Q: What does PBEsol on HSE06 geometries give for Be at the Hf position in monoclinic hafnium oxide (charge -1, spin 1/2, about C1 symmetry, nucleus: Hf with 7 O at 2.02 to 2.25 Å, 4.23 Å from the atom with the most spin) (remark: this charge is never the stable one)?
A: The net spin within the atom's Voronoi cell is 0.009 electrons.

Q: What does r²SCAN on HSE06 geometries give for the C–Mg complex (Cᵢ–Mg_C) in carbon (space group Fd-3m, no. 227) (charge -1, spin 1/2, about Cs symmetry, nucleus: C with 4 C at 1.49 to 1.56 Å, 2.25 Å from the atom with the most spin, mean of 2 alike)?
A: The net spin within the atom's Voronoi cell is 0.031 electrons.

Task: estimate the hybrid DFT (HSE06) result for Pt at the Ti position in antiferrodistortive strontium titanate (charge +1, spin 1/2, about C1 symmetry, nucleus: Pt with 6 O at 1.93 to 1.99 Å, part of the defect and with the most spin) (remark: some of the distortion may be the host's own).
Answer: net spin within the atom's Voronoi cell 0.452 electrons, l = 0 projected spin population in the atom's PAW sphere 0.002 electrons, atomic p spin population ρp (PAW sphere) 0.001 electrons and d-orbital spin population in the atom's PAW sphere 0.451 electrons

Q: What does r²SCAN on HSE06 geometries give for B on Si's site next to F on O's site in Si2N2O (space group Cmc21) (charge -1, spin 1/2, about C1 symmetry, nucleus: F with 1 Si at 1.69 Å, part of the defect, 1.69 Å from the atom with the most spin) (remark: this charge is never the stable one)?
A: The net spin within the atom's Voronoi cell is 0.116 electrons.

Task: estimate the PBEsol on HSE06 geometries result for Bi at the Sn position in rutile tin dioxide (space group P4₂/mnm, no. 136) (charge 0, spin 1/2, about D2h symmetry, nucleus: Bi with 6 O at 2.16 to 2.18 Å, part of the defect and with the most spin).
Answer: net spin within the atom's Voronoi cell 0.174 electrons

Q: What does PBEsol on HSE06 geometries give for vanadium at the Si position next to a Si antisite on the C site in 4H-silicon carbide (4H polytype, charge +2, spin 1/2, on the hexagonal site of C and the hexagonal site of Si, about Cs symmetry, nucleus: Si with 4 C at 1.82 to 1.95 Å and 1 V at 2.42 Å, 2.42 Å from the atom with the most spin, mean of 2 alike)?
A: The net spin within the atom's Voronoi cell is 0.012 electrons.

Q: What does r²SCAN on HSE06 geometries give for interstitial Co in α-Al2O3 (space group R-3c) (charge +2, spin 3/2, about Ci symmetry, nucleus: Co with 6 O at 1.98 to 1.99 Å and 2 Al at 2.25 Å, part of the defect and with the most spin)?
A: The net spin within the atom's Voronoi cell is 2.535 electrons.

Q: What does hybrid DFT (HSE06) give for the Ta–Sr complex (Ta_Zr–Sr_Zr) in monoclinic zirconia (space group P2₁/c, no. 14) (charge -2, spin 1/2, about C1 symmetry, nucleus: Ta with 7 O at 1.95 to 2.27 Å, part of the defect and with the most spin)?
A: The net spin within the atom's Voronoi cell is 0.638 electrons, the l = 0 projected spin population in the atom's PAW sphere is 0.077 electrons, the atomic p spin population ρp (PAW sphere) is 0.001 electrons, the d-orbital spin population in the atom's PAW sphere is 0.631 electrons and the Nf↑ − Nf↓ in the atom's PAW sphere is 0.001 electrons.

Q: What does PBEsol on HSE06 geometries give for N on P's site next to a vacancy of P in zinc-blende GaP (space group F-43m) (charge 0, spin 1/2, about C1 symmetry, nucleus: Ga with 3 P at 2.38 to 2.48 Å, 3.94 Å from the atom with the most spin) (remark: this charge is never the stable one)?
A: The net spin within the atom's Voronoi cell is 0.065 electrons.

Task: estimate the r²SCAN on HSE06 geometries result for Al on Y's site next to a vacancy of O in cubic Y2O3 (space group Ia-3) (charge +1, spin 1/2, on the Y site with 6 O at a mean 2.28 Å, about C1 symmetry, nucleus: Y with 5 O at 2.21 to 2.37 Å, with the most spin).
Answer: net spin within the atom's Voronoi cell 0.234 electrons

Q: What does hybrid DFT (HSE06) give for La on Zr's site next to N on O's site in ZrSiO4 (space group I41/amd) (charge 0, spin 1, about Cs symmetry, nucleus: Si with 3 O at 1.58 to 1.60 Å and 1 N at 1.79 Å, 1.79 Å from the atom with the most spin) (remark: the ground state is unsure)?
A: The net spin within the atom's Voronoi cell is 0.001 electrons, the l = 0 projected spin population in the atom's PAW sphere is -0.006 electrons, the atomic p spin population ρp (PAW sphere) is -0.015 electrons and the d-orbital spin population in the atom's PAW sphere is 0.005 electrons.

Task: estimate the PBEsol on HSE06 geometries result for Cd on Al's site in wurtzite AlN (space group P63mc) (charge +1, spin 1, about C1 symmetry, nucleus: Cd with 4 N at 2.08 to 2.23 Å, part of the defect, 2.2 Å from the atom with the most spin).
Answer: net spin within the atom's Voronoi cell 0.118 electrons